First-principles data

With r2SCAN+D3(BJ)-ATM, we obtain for a neutral H interstitial in tetragonal ordered Ga$_{0.5}$Al$_{0.5}$N (space group P4/nmm) (32-atom host supercell, chemical potentials taken from the elemental phases) a formation energy of 3.53 eV.
Calculations on monoclinic MgCu$_2$SiSe$_3$Te (space group Cm) with DFT-HSE06 yield a unit-cell parameter a of 8.256 Å, a lattice constant b of 8.195 Å, a unit-cell edge length c of 6.887 Å, a mass density of 4.785 g/cm³, a mean NN distance of 2.399 Å and a lattice angle β of the conventional cell of 125.9 °.
With r2SCAN+SOC, we obtain for the hexagonal Ca$_3$AuIn$_3$Ge$_2$ (10$\bar{1}$0) surface (space group P$\bar{6}$2m) (d$_{slab}$ = 12.7 Å) a DOS within ~0.2 eV of E$_F$ of 0.322 states/eV per atom.
Calculations on S on the O site (4-fold site) in monoclinic La$_2$ScPdO$_6$ (space group C2/m) (substitution level 1/18) with DFT-PBEsol yield a DOS within ~0.4 eV of E$_F$ of 0.253 states/eV per atom.
Calculations on HfTiTa2Cr2 (space group C2/m) with DFT-r2SCAN yield a mass density of 11.87 g/cm³, a mean NN distance of 2.659 Å, an average bond length from Ti to its 12 closest atoms of 2.802 Å and an average bond length from Hf to its 12 closest atoms of 2.805 Å.
Calculations on the monoclinic Ag$_3$O$_4$ (010) surface (space group P2$_1$/c) (d$_{slab}$ = 9.2 Å) with DFT-r2SCAN yield a DOS within ~0.2 eV of E$_F$ of 0.585 states/eV per atom.
Calculations on orthorhombic BaMgY$_2$O$_5$ (space group Immm) with DFT-HSE06 yield a calculated band gap of 4.51 eV.
With DFT-PBEsol, we obtain for triclinic Gd$_2$Ge$_2$O$_7$ (space group P1) a unit-cell parameter a of 6.745 Å, a lattice constant b of 6.754 Å and a unit-cell edge length c of 6.894 Å.
Calculations on Sn on the Mo site in hexagonal HfZrMoN$_3$ (space group P6$_3$mc) (substitution level 1/8) with DFT-PBEsol yield an energy of substitution of 2.94 eV.
With DFT-PBEsol, we obtain for the (001) surface of Mg2YPd (space group Cmcm) (16.5 Å film) a surface energy γ of 1.01 J m-2.
Calculations on the (100) surface of Rh2Pd (space group I4/mmm) (4.0 Å film) with DFT-HSE06 (remark: doubtful: it includes the strain energy of another functional's geometry) yield a surface energy γ of 2.00 J m-2.
Calculations on the trigonal PdAg$_5$Sn$_2$ (11$\bar{2}$0) surface (space group P3m1) (d$_{slab}$ = 7.7 Å) with DFT (LDA) (remark: doubtful: it includes the strain energy of another functional's geometry) yield a surface energy γ of 0.97 J m-2.
Calculations on Au substituting for Pt in Ti3Pt (space group Pm-3n) (1 in 8) with r2SCAN+rVV10 yield a DOS within ~0.4 eV of E$_F$ of 1.131 states/eV per atom.
With SOGGA, we obtain for the perovskite LuGaO$_3$ (100) surface (space group Pnma) (d$_{slab}$ = 8.3 Å) an IP of 6.10 eV.
Calculations on trigonal SnPt$_2$S$_4$Se$_2$ (space group P3m1) with DFT (LDA) yield a calculated widest DOS gap near the Fermi level E$_F$ of 0.520 eV and a calculated gap between the highest occupied and lowest unoccupied levels of 0.520 eV.
Calculations on the tetragonal Zn$_2$OSe (110) surface (space group I$\bar{4}$2d) (d$_{slab}$ = 5.4 Å) with SG4 (remark: doubtful: it includes the strain energy of another functional's geometry) yield a surface energy γ of 0.52 J m-2.
With DFT-HSE06, we obtain for a (11$\bar{2}$0) thin film of KBaBi (slab thickness of about 12 Å) a calculated E$_g$^dir of 0.228 eV.
With DFT-r2SCAN, we obtain for Sr on the Ba site in rhombohedral BaBiO$_3$ (substitution level 1/6) a unit-cell parameter a of 6.188 Å, a unit-cell edge length c of 14.90 Å, a mean dopant–neighbour distance over the 3 closest atoms of 2.549 Å and a volumetric strain based on volume per atom of -0.889 %.
Calculations on a neutral As-on-Bi antisite defect in monoclinic Rh$_2$AsBi (space group P2$_1$/c) (32-atom host supercell, chemical potentials taken from the elemental phases) with rev-vdW-DF2 (remark: doubtful: it includes the strain energy of another functional's geometry) yield a formation energy of -0.47 eV.
Calculations on the orthorhombic Sr$_2$MgSb$_2$ (110) surface (space group Cmc2$_1$) (d$_{slab}$ = 9.2 Å) with r2SCAN+rVV10 yield an EA of 2.19 eV.
With vdW-DF2, we obtain for Fe on the Mn site in monoclinic MnIn$_2$S$_2$Se$_2$ (space group Cm) (substitution level 1/4) a DOS within ~0.4 eV of E$_F$ of 0.277 states/eV per atom, a DOS spin polarization near E$_F$ of 34.37 %, a cell spin magnetic moment of 0.698 Bohr magnetons and a maximum site-projected spin moment of 3.869 Bohr magnetons.
Calculations on a neutral Al vacancy in MnCo2Al (space group P4/mmm) (32-atom cell, from the pure elements) with DFT-r2SCAN yield a formation energy of 4.09 eV.
With DFT-PBEsol, we obtain for tetragonal Ti$_3$PtO (space group I4/mcm) a DOS within ~0.4 eV of E$_F$ of 0.951 states/eV per atom, a G$_H$ of 26.77 GPa, a Hill-averaged Young's modulus of 76.96 GPa, an elastic stiffness constant C$_{11}$ of 270.6 GPa, an elastic stiffness constant C$_{12}$ of 191.2 GPa and an elastic stiffness constant C$_{13}$ of 170.3 GPa.
Calculations on the tetragonal YScTe (100) surface (space group P4/nmm) (d$_{slab}$ = 8.4 Å) with HLE17 yield a work function φ of 3.81 eV.